compound  space group  method  theoretical band-gap energy [eV]
VO2F  C2/c  r²SCAN+U+rVV10  2.47
MgSc8(SH)6Se2S8  C2  HSE06  2.77
TlTaNb12O33  Pmmm  HSE06  2.40
CuTiRuO6  Cmmm  r²SCANh  0.00